Calculated properties

According to HSE06-D3(BJ)//r2SCAN+rVV10, the reaction O-H* + HBpin → O-B(pin)* + H2 (HBpin = pinacolborane) on amorphous SiO2 with 4.1 OH per nm² (1.45 nm² cell) (remark: r2SCAN+rVV10 missed its lab check on barriers; one patch of a glass that a learned potential made; the slab has a lower form) has an ETS − EIS, with the adsorbed state as initial state (IS) of 1.38 eV and a transition-state energy referenced to the reactants at infinite separation of 0.31 eV.

At the r2SCAN+rVV10 level, the reaction SiHCl(g) + H* → SiH2Cl* (insertion in a surface bond) at a surface Si atom on hydrogen-passivated silicon (001) surface with 2×1 periodicity (periodic surface cell, 2.36 nm²) (remark: not checked against measurements) shows a surface reaction barrier from the adsorbed reactant, E_act of 0.13 eV, an apparent barrier referenced to separated reactants of -0.79 eV and a reverse activation energy of 1.73 eV.